{"formula": "trigonal HfSnS2Te2", "sg": "#156", "xc": "rVV10", "lowest zone-center optical phonon frequency (negative if imaginary) [cm-1]": 15.87}